DFT results

At the r2SCAN+rVV10 level, the band of the O-H stretch of weakly hydrogen-bonded OH bonded to Si (the higher in wavenumber of 2 such; 2 modes per cell) at the reacting site before the step O-H* + Hf(NEtMe)4 → O-Hf(NEtMe)3* + HNEtMe on hydroxylated (101) face of α-cristobalite SiO2 with 4.9 OH nm⁻² present as single silanols (1.6 nm² surface cell) shows a ⟨d⟩ of the stretching bonds of 0.964 Å, a Cartesian interatomic force constant along the bond of 48.9 eV/Å² and a H-bond contact distance between H and O of 2.55 Å.